cubic Laves phase SrPd2 [Fd-3m] was studied in r2SCAN meta-GGA, where its density equals 8.23 g/cm³, its energy above competing phases equals -63 meV/atom, its cohesive energy equals 3.99 eV/atom and its states at Fermi level equals 0.32 per eV per atom. As measured, SrPd2 (Fd-3m) has a density of 8.474 g/cm³ (Cu2Mg type (C15)).